Computed values

| crystal | space group | system | measured | theory | result |
|---|---|---|---|---|---|
| rock-salt barium sulphide | - | - | smallest direct gap = 3.94 eV (NaCl type, single crystal, 2 K, direct gap at X point) | HSE | theoretical smallest valence-to-conduction band separation at the same k-point 3.28 eV |
| HfMnNiZn2Ge4 | P3m1 | - | - | r²SCAN | enthalpy of formation -0.3 eV/atom |
| Cr2SnTe5 | C2/m | - | - | r2SCAN+rVV10 | enthalpy of formation -0.3 eV/atom |
| K4BN2Cl | P321 | - | - | r²SCAN | theoretical energy band gap 1.4 eV |
| TlPb2O2I | P2_1/m | light: 405, lifetime: 1, gap: HSE06, bands: semilocal | - | AMSET (on r2SCAN's bands) | electron mobility μn in the solar cell 15.7 cm²/Vs; hole drift mobility in the PV cell 2.6 cm²/Vs |
| Mn2Cu (311) | Fddd | - | - | r²SCAN | surface energy σ 1.8 J m-2 |
| Mg2MoSe3 | P-1 | - | - | r2SCAN+rVV10 | theoretical energy band gap 1.6 eV |
| ScCr3As3 | C2/m | - | - | r2SCAN+rVV10 | enthalpy of formation -0.5 eV/atom |